tetragonal ordered Hg0.2Zn0.8SiAs2 (I-4)
functional: r²SCANh
calculated band gap: 1.87 eV

orthorhombic La3InPo6 (Cmc21), (021) surface
functional: r2SCAN meta-GGA
surface energy: 0.33 J/m2

orthorhombic Zr2Co2SnTe (Pmc21)
functional: r²SCAN+rVV10
density: 8.48 g/cm³
energy above competing phases: 235 meV/atom
cohesive energy: 5.09 eV/atom
states at Fermi level: 0.50 per eV per atom

hexagonal tungsten trioxide (P6)
functional: r²SCAN+U
shear modulus: 44 GPa
Young's modulus: 101 GPa

Na2HgCl4 (Cmmm)
functional: r²SCAN+rVV10
formation energy: -1.58 eV/atom

orthorhombic PaO2Br (Cmcm)
functional: r2SCAN meta-GGA
bulk modulus: 40 GPa

monoclinic Na3Li2Cu3Ti4O12 (C2/m)
functional: r²SCANh
calculated least direct gap: 2.43 eV
density: 4.27 g/cm³
energy above competing phases: 5 meV/atom

scheelite-type PbWO4 (I41/a)
functional: r2SCAN meta-GGA
shear modulus: 26 GPa
Young's modulus: 71 GPa

inverse spinel Mg2SnO4 (Imma)
functional: r2SCAN meta-GGA
lattice thermal conductivity in its best direction at 300 K by the Boltzmann equation in r2SCAN: 29.15 W/(m K)

Si17C18 (R3)
functional: r2SCAN meta-GGA
volume: 10.2 Å³/atom

La2YAlTe6 (Cmc21)
functional: r²SCAN+rVV10
volume: 34.8 Å³/atom

cubic In4Bi3 (I-43d)
functional: r²SCAN+rVV10
formation energy: 0.02 eV/atom

orthorhombic LuNiC2 (Amm2)
functional: r2SCAN meta-GGA
net magnetic moment: 0.00 μB/atom

orthorhombic ordered Na1.5Li1.5As (Cmce)
functional: r2SCAN meta-GGA
shear modulus: 19 GPa
Young's modulus: 48 GPa

monoclinic BaSnW2O8 (P21)
functional: r²SCAN+rVV10
formation energy: -2.45 eV/atom

rhombohedral MgVO2 (R-3m), temperature: 300, grain: 20
functional: Boltzmann equation in r²SCAN+U
mean width of the phonons, as a share of their frequency, at 300 K by the Boltzmann equation in r2SCAN+U: 0.57 %
share of the lattice thermal conductivity that is tunnelling between modes at 300 K by the Boltzmann equation in r2SCAN+U: 0.47 %

rhombohedral copper scandium oxide, temperature: 300, mass of: Cu, mass: 16.0
functional: Boltzmann equation in r²SCAN+U, with Cu's mass set to 16
mean lattice thermal conductivity at 300 K by the Boltzmann equation in r2SCAN+U, with one element's mass changed: 32.09 W/(m K)
lattice thermal conductivity in its best direction at 300 K by the Boltzmann equation in r2SCAN+U, with one element's mass changed: 41.24 W/(m K)
lattice thermal conductivity in its worst direction at 300 K by the Boltzmann equation in r2SCAN+U, with one element's mass changed: 27.52 W/(m K)
ratio of the best direction's lattice thermal conductivity to the worst's at 300 K by the Boltzmann equation in r2SCAN+U, with one element's mass changed: 1.50
mean lattice thermal conductivity with one isotope of each element at 300 K by the Boltzmann equation in r2SCAN+U, with one element's mass changed: 32.24 W/(m K)
mean width of the phonons, as a share of their frequency, at 300 K by the Boltzmann equation in r2SCAN+U, with one element's mass changed: 1.30 %

Heusler Fe2TiGe, temperature: 300
functional: HSE06 hybrid DFT
lattice thermal conductivity in its best direction at 300 K by the Boltzmann equation in HSE06: 49.31 W/(m K)
mean lattice thermal conductivity with one isotope of each element at 300 K by the Boltzmann equation in HSE06: 65.32 W/(m K)
share of the heat-carrying phonons' scattering that is by four-phonon collisions at 300 K by the Boltzmann equation in HSE06: 7.5 %
free path beyond which half of the heat is carried at 300 K by the Boltzmann equation in HSE06: 52.1 nm
lattice thermal conductivity along a at 300 K by the Boltzmann equation in HSE06: 49.31 W/(m K)
lattice thermal conductivity along b at 300 K by the Boltzmann equation in HSE06: 49.31 W/(m K)

rhombohedral Ti5MoB4C2N2 (R-3m)
functional: r2SCAN meta-GGA
bulk modulus: 282 GPa

manganese aluminate spinel (Fd-3m)
functional: r²SCAN+U
mean linear thermal expansion at 300 K in the full quasi-harmonic approximation by r2SCAN+U: 5.8 10⁻⁶/K
share of the positive part of the expansion at 300 K that modes with a negative Grüneisen parameter cancel, by r2SCAN+U: 4 %
measured: linear thermal expansion coefficient 7.18 10⁻⁶/K (spinel)

cubic Bi3Rh3O11 (Pn-3)
functional: r2SCAN meta-GGA
volume: 11.9 Å³/atom

tetragonal LiYMgWN4 (I-4)
functional: r2SCAN meta-GGA
bulk modulus: 78 GPa

Fe5O8 (Cc)
functional: r²SCAN+U
density: 4.86 g/cm³
energy above competing phases: 84 meV/atom

orthorhombic TiCuGe (Pnma), (210) surface
functional: r²SCAN+rVV10
work function: 4.62 eV